* F adsorbed on clean Si(111)-2×2 (adatom and rest-atom structure), 7.8 atoms/nm², removal of one surface atom as SiF2(g), A = 1.53 nm² per surface cell: rev-vdW-DF2//r2SCAN+rVV10 (remark: not checked against measurements; a rebuilt layer, which a real surface needn't reach; an upper bound) energy cost of removal at the easiest site found, with any ligands abstracted from the surface 1.98 eV
* amorphous Si2N2O with 1.7 NH2, 3.4 OH and 3.4 NH per nm², after adsorbing 3.4 HCl per nm², removal of one surface atom as NH3(g), 1.18 nm² cell: rev-vdW-DF2//r2SCAN+rVV10 (remark: not checked against measurements; a rebuilt layer, which a real surface needn't reach; an upper bound; one patch of a glass that a learned potential made; the starting surface has a lower form) energy cost of removal at the easiest site found, with any ligands abstracted from the surface 1.26 eV
* tetragonal SrTiO3(001), SrO-ended, hydroxylated and restructured, bearing OH bridged between two Sr as well as lattice OH, with 3.3 HCl nm⁻² adsorbed, removal of one surface atom as SrCl2(g), A = 1.21 nm² per surface cell: rev-vdW-DF2//r2SCAN+rVV10 (remark: not checked against measurements; a rebuilt layer, which a real surface needn't reach; an upper bound) energy cost of removal at the easiest site found, with any ligands abstracted from the surface 4.47 eV
* (11-20) face of 4H-SiC, initially bare, after uptake of 11.2 H per square nanometre, removal of one surface atom as SiH(g), A = 1.07 nm² per surface cell: RPBE//r2SCAN+rVV10 (remark: not checked against measurements; an upper bound) energy cost of removal at the easiest site found, with any ligands abstracted from the surface 8.36 eV
* initially bare Si0.5Ge0.5(100)-p(2×2) with buckled dimers after adsorption of 9.8 H per nm², removal of one surface atom as SiH4(g), A = 1.23 nm² per surface cell: RPBE//r2SCAN+rVV10 (remark: not checked against measurements; a rebuilt layer, which a real surface needn't reach; an upper bound; one random arrangement of the alloy) energy cost of removal at the easiest site found, with any ligands abstracted from the surface 2.04 eV
* restructured a-SiO2 with OH groups after adsorption of 4.1 HF molecules per nm², removal of one surface atom as H2O(g), A = 1.45 nm² per surface cell: RPBE//r2SCAN+rVV10 (remark: not checked against measurements; a rebuilt layer, which a real surface needn't reach; an upper bound; one patch of a glass that a learned potential made) energy cost of removal at the easiest site found, with any ligands abstracted from the surface 0.45 eV
* diamond(100)-(2×1), with one H on each dimer atom, after replacing 15.8 H per nm² by Br, removal of one surface atom as CBr2(g), A = 1.01 nm² per surface cell: r2SCAN+rVV10 (remark: not checked against measurements; a rebuilt layer, which a real surface needn't reach; an upper bound; its electronic state is in doubt) energy cost of removal at the easiest site found, with any ligands abstracted from the surface 5.33 eV